{"formula": "BN", "sg": "F-43m", "case": "Mn on B's site, charge +1, spin 1/2, about D2d symmetry, nucleus: B with 4 N at 1.56 to 1.57 Å, 3.62 Å from the atom with the most spin, mean of 4 alike", "xc": "r2SCAN on HSE06 geometries", "remark": "in a test radical the isotropic part was over 25% off the all-electron value", "isotropic component of the boron-11 hyperfine interaction [MHz]": 0.16, "¹¹B anisotropic hyperfine constant b (A∥ = a + 2b) [MHz]": 0.57}